First-principles data

MgHgZn2O4 (space group P3m1, No. 156), (11-20) surface, d_slab = 8.4 Å by WC -> computed smallest direct gap 0.836 eV
Zn5S2Se2Te (space group R3m, No. 160), (11-20) surface, d_slab = 4.0 Å by GGA-PBEsol -> computed smallest direct gap 2.653 eV
potassium iodide (KI), (001) slab, ≈11-Å-thick layer by HSE06@PBE -> computed smallest direct gap 4.808 eV
tetragonal yttrium oxychloride, (100) surface, d_slab = 3.9 Å by PBE0@PBE -> computed smallest direct gap 7.409 eV